{"compound": "WNbGe2Si2", "space_group": "P4mm", "method": "DFT-PBE", "density [g/cm3]": 8.783, "average distance from each atom to its closest neighbor [Å]": 2.685, "cell parameter a [Å]": 3.310, "unit cell dimension c [Å]": 8.249, "average distance from the Nb site to its 10 nearest neighbors [Å]": 2.733}